HSE06 on r2SCAN+rVV10 geometries gives a free-standing (100) slab of polar orthorhombic (Pca21) ZrO<sub>2</sub> with 6 cation layers (polar axis along c, 2 HCl adsorbed on each surface per 26 Å² cell) (remark: not checked against measurements; sensitive to the arrangement of H) an absolute vacuum-level difference between the two surfaces of 0.00 eV and a change in ionization potential relative to the bare film (from the bulk VBM, averaged over both surfaces) of 1.06 eV.
LDA on r2SCAN+rVV10 geometries gives a free-standing (110) film of 8 cation layers cut from polar orthorhombic (Pca21) HfO2 (polar axis c, with 3 HF taken up on each face per 36 Å² cell) (remark: not checked against measurements; sensitive to the arrangement of H) an absolute vacuum-level difference between the two surfaces of 0.01 eV.
r2SCAN+rVV10 predicts that the 6-cation-layer α-Al<sub>2</sub>O<sub>3</sub>(11-20) slab (corundum, R-3c) in vacuum (planes indexed using lattice constants 4.8, 4.8, 13.0 Å, after adsorption of 5 H<sub>2</sub>O on each face of the 36 Å² cell) (remark: not checked against measurements; some molecules are loosely bound and turn easily; sensitive to the arrangement of H) has an absolute vacuum-level difference between the two surfaces of 0.00 eV and a change in ionization potential relative to the bare film (from the bulk VBM, averaged over both surfaces) of -1.51 eV.
HSE06 on r2SCAN+rVV10 geometries predicts that a free-standing (110) slab of polar orthorhombic (Pca21) Hf<sub>0.5</sub>Zr<sub>0.5</sub>O<sub>2</sub> with 8 cation layers (polarization along the c axis, alternating Hf/Zr layers, coverage of 1 HF per 37 Å² on each surface) (remark: not checked against measurements; sensitive to the arrangement of H) has an absolute vacuum-level difference between the two surfaces of 0.00 eV and a change in ionization potential relative to the bare film (from the bulk VBM, averaged over both surfaces) of 1.54 eV.
PBEsol on r2SCAN+rVV10 geometries predicts that a freestanding anatase (I41/amd) TiO<sub>2</sub> (112) slab with 6 cation layers (1 H<sub>2</sub>O adsorbed on each surface per 29 Å² cell) (remark: not checked against measurements; sensitive to the arrangement of H) has an absolute vacuum-level difference between the two surfaces of 0.00 eV.
PBEsol on r2SCAN+rVV10 geometries predicts that a free-standing (001) film of 6 cation layers cut from β (C2/m) Ga2O3 (indexed on a 12.2 × 3.0 × 5.8 Å cell, 2×1 cell, with 5 H2O taken up on each face per 37 Å² cell) (remark: not checked against measurements; some molecules are loosely bound and turn easily; sensitive to the arrangement of H) has an absolute vacuum-level difference between the two surfaces of 0.00 eV.